Calculated properties

hexagonal Sc3Ir2In3 (space group P-62m, hexagonal) by DFT-r2SCAN -> density ρ 9.084 g/cm^3, average nearest-neighbour interatomic distance 2.832 angstrom, lattice constant a 7.493 angstrom, unit-cell edge length c 3.248 angstrom, average Sc-site bond length (12 nearest neighbors) 3.034 angstrom
trigonal CaTlSbBr6 (space group P312, trigonal) by DFT-r2SCAN -> density ρ 4.176 g/cm^3, average nearest-neighbour interatomic distance 2.887 angstrom, lattice constant a 7.383 angstrom, unit-cell edge length c 7.123 angstrom, mean Br–neighbor distance (2 nearest neighbors) 2.861 angstrom
Ga4As3N (space group P-43m) by DFT-r2SCAN -> density ρ 5.527 g/cm^3, average nearest-neighbour interatomic distance 2.206 angstrom, lattice constant a 5.378 angstrom, mean As–neighbor distance (4 nearest neighbors) 2.425 angstrom, mean N–neighbor distance (4 nearest neighbors) 2.075 angstrom
tetragonal Ba3BN3 (space group P4/mmm, tetragonal) by DFT-r2SCAN -> density ρ 5.225 g/cm^3, average nearest-neighbour interatomic distance 2.075 angstrom, lattice constant a 4.127 angstrom, unit-cell edge length c 8.673 angstrom, avg. 1NN shell distance (Ba site) 2.834 angstrom
cubic In4PN3 (space group P-43m, cubic) by DFT-r2SCAN -> density ρ 6.183 g/cm^3, average nearest-neighbour interatomic distance 2.241 angstrom, lattice constant a 5.229 angstrom, mean P–neighbor distance (4 nearest neighbors) 2.437 angstrom, mean N–neighbor distance (4 nearest neighbors) 2.213 angstrom
orthorhombic TiHfGaAl (space group Pmmm, orthorhombic) by DFT-r2SCAN -> density ρ 7.874 g/cm^3, average nearest-neighbour interatomic distance 2.884 angstrom, lattice constant a 4.070 angstrom, cell length b 4.088 angstrom, unit-cell edge length c 4.095 angstrom, average Hf-site bond length (12 nearest neighbors) 2.888 angstrom
NaNbO3 (space group P4mm) by DFT-HSE06 -> density ρ 4.414 g/cm^3, average nearest-neighbour interatomic distance 2.020 angstrom, lattice constant a 3.901 angstrom, unit-cell edge length c 4.052 angstrom, average Na-site bond length (4 nearest neighbors) 2.530 angstrom; vs lab value: NaNbO3 (lueshite, Pbcm): density = 4.44 g/cm³
orthorhombic TaTiB4 (space group Pmmm, orthorhombic), 1 + 1 superlattice by DFT-r2SCAN -> density ρ 8.545 g/cm^3, average nearest-neighbour interatomic distance 1.967 angstrom, lattice constant a 3.062 angstrom, cell length b 3.254 angstrom, unit-cell edge length c 5.305 angstrom, mean Ti–neighbor distance (12 nearest neighbors) 2.394 angstrom
tetragonal LaMg2Si2 (space group I4/mmm, tetragonal) by DFT-r2SCAN -> density ρ 3.746 g/cm^3, average nearest-neighbour interatomic distance 2.718 angstrom, lattice constant a 4.339 angstrom, unit-cell edge length c 11.47 angstrom, average La-site bond length (16 nearest neighbors) 3.447 angstrom
orthorhombic Ir3Au (space group Cmmm, orthorhombic) by DFT-r2SCAN -> density ρ 21.53 g/cm^3, average nearest-neighbour interatomic distance 2.761 angstrom, lattice constant a 5.531 angstrom, cell length b 7.789 angstrom, unit-cell edge length c 2.770 angstrom, average Ir-site bond length (12 nearest neighbors) 2.763 angstrom
tetragonal SrSO4 (space group I41/amd, tetragonal) by DFT-r2SCAN -> density ρ 3.633 g/cm^3, average nearest-neighbour interatomic distance 1.655 angstrom, lattice constant a 7.252 angstrom, unit-cell edge length c 6.385 angstrom, average Sr-site bond length (8 nearest neighbors) 2.571 angstrom; vs lab value: SrSO4 (celestite, Pnma): density = 4 g/cm³ (specific gravity, rounded)
monoclinic Pb6Se5 (space group C2/m, monoclinic) by DFT-r2SCAN -> density ρ 8.092 g/cm^3, average nearest-neighbour interatomic distance 3.044 angstrom, lattice constant a 7.413 angstrom, cell length b 12.85 angstrom, unit-cell edge length c 7.479 angstrom, conventional unit-cell parameter β 109.3 degrees
monoclinic Bi2GeTe4 (space group C2/m, monoclinic) by DFT-PBEsol -> density ρ 7.245 g/cm^3, average nearest-neighbour interatomic distance 2.999 angstrom, lattice constant a 15.88 angstrom, cell length b 4.284 angstrom, unit-cell edge length c 7.553 angstrom, conventional unit-cell parameter β 116.7 degrees; vs lab value: Bi2GeTe4 (hexagonal, R-3m): density = 7.54 g/cm³
orthorhombic FrCsPtH2 (space group Cmcm, orthorhombic) by DFT-r2SCAN -> density ρ 6.774 g/cm^3, average nearest-neighbour interatomic distance 2.269 angstrom, lattice constant a 6.355 angstrom, cell length b 13.44 angstrom, unit-cell edge length c 6.349 angstrom, mean Fr–neighbor distance (5 nearest neighbors) 3.197 angstrom
tetragonal InGa2As3 (space group I-4m2, tetragonal) by DFT-r2SCAN (remark: doubtful: two programs disagree under PBEsol) -> density ρ 5.393 g/cm^3
Rh4As4SO3 (space group Cm) by DFT-r2SCAN -> density ρ 7.504 g/cm^3, average nearest-neighbour interatomic distance 2.034 angstrom, lattice constant a 9.060 angstrom, cell length b 6.978 angstrom, unit-cell edge length c 7.115 angstrom, conventional unit-cell parameter β 128.9 degrees